Cu2GeSSe2 (space group Cmc21) by HSEsol+SOC → theoretical lowest direct bandgap 1.032 eV, directionally averaged hole effective mass (harmonic mean) 0.379 mₑ
Sc2In2GaN5 (space group R-3m), neutral N vacancy (next to 6 In), 30-atom cell by DFT-HSE06 → theoretical largest eigenvalue gap in the neighborhood of the Fermi level 1.403 eV, theoretical HOMO-LUMO gap 0.000 eV
Sr₃Al₂MoO₉ (space group P3̄m1), neutral molybdenum on the aluminum site, cell size N_atoms = 45 by DFT-PBEsol → net magnetic moment of the simulation cell (spin only) 2.997 μB, maximum atom-resolved spin moment 0.603 μB
Pd₂Au₃In₃ (space group P31m), neutral palladium on the indium site, cell size N_atoms = 24 by DFT-PBEsol → electronic DOS in a window of about ±0.4 eV centered on the Fermi energy 0.318 states/eV per atom
Pt₂Ag (space group P3̄m1), (101̄1) surface plane, 13.6 Å thick film by DFT-HSE06 (remark: doubtful: it includes the strain energy of another functional's geometry) → surface energy γ 1.66 J m-2
RbCdInCl₆ (space group P312) by PET-OMAD-S+D3(BJ) (machine-learned potential) → mean atomic volume 29.1 A^3/atom
BaMg₅Pt₂ (space group Immm), (010) surface plane, 8.2 Å thick film by DFT (LDA) → workfunction 3.36 eV
Sr₂Au₃Sn₄Ge (space group P4̄m2), neutral interstitial tin, cell size N_atoms = 30 by DFT-PBEsol → electronic DOS in a window of about ±0.4 eV centered on the Fermi energy 0.364 states/eV per atom
ordered Mg₀.₅Zn₀.₅Sn₂O₃ (space group Cm), 2D sheet, 1-layer by r2SCAN+D3(BJ) (remark: doubtful) → ionization potential (IP) 5.33 eV
HfZr₂NbN₄ (space group P2/m), carbon substitutional on nitrogen (next to 2 Hf, 1 Nb and 3 Zr), on 1 of 16 sublattice sites by DFT-HSE06 → substitution energy E_sub 1.15 eV
RuNi₈ (space group I4/mmm) by rev-vdW-DF2 (remark: doubtful: it includes the strain energy of another functional's geometry) → formation enthalpy 0.05 eV/atom
WMoSeTe3, sheet by DFT-PBEsol (remark: doubtful) → conduction band minimum below the vacuum level 3.88 eV
α-cristobalite BeF2 (space group P41212) by evGW0@r2SCAN → theoretical largest eigenvalue gap in the neighborhood of the Fermi level 13.71 eV, theoretical HOMO-LUMO gap 13.71 eV
UNI, neutral iodine vacancy defect in a sheet, 24-atom supercell, referenced to the pure elements by PET-OMat-S (machine-learned potential) → defect formation energy 2.48 eV
KPbBi (space group P6₃mc), (112̄0) surface plane, 9.3 Å thick film by DFT-r2SCAN → surface energy γ 0.32 J m-2
TaCo₂B₄ (space group Immm), (001) surface plane, 18.5 Å thick film by DFT-PBEsol → surface energy γ 2.89 J m-2
MgLa3Ce3Sn (space group P-4m2) by DFT-PBEsol (remark: doubtful: the cell and its end members may not have kept one structure) → enthalpy of mixing ΔH_mix from the P4/mmm end members MgLa₆Sn and MgCe₆Sn 49.73 meV per atom
NbCuAl (space group I4mm), neutral hydrogen in an interstitial position, cell size N_atoms = 27 by MN15-L → electronic DOS in a window of about ±0.4 eV centered on the Fermi energy 0.363 states/eV per atom
TiSi (space group Cmcm), (010) surface, 9.3 Å film by vdW-DF2 → surface energy γ 1.51 J m-2
alpha-GeTe, cobalt substitutional on germanium, on 1 of 16 sublattice sites by AM05 (remark: doubtful: the moment doesn't fit the electron count, so bands are partly filled on this k-mesh) → net magnetic moment of the simulation cell (spin only) 2.742 μB, maximum atom-resolved spin moment 1.984 μB
URhIn (space group P6̄2m), (101̄0) surface plane, 6.2 Å thick film by PBEsol+SOC (remark: doubtful: differences from other cells or methods may come from unequal k-meshes, smearings or other settings) → net spin moment 0.61 μ_B/atom
ZrNiAuAl (space group P-3m1), (10-10) surface, 14.7 Å film by SOGGA → workfunction 3.86 eV
Fe₄CoPt₃ (space group I4/mmm), (100) surface plane, 5.6 Å thick film by DFT-PBEsol → theoretical VBM–CBM gap 0.00 eV
CaZnPtGe2 (space group I-4m2), (100) surface, 6.2 Å film by DFT-r2SCAN → ⟨d_NN⟩ 2.586 angstrom, vertical distance between the film's topmost and bottommost nuclei 4.872 angstrom, shortest interatomic distance 2.431 angstrom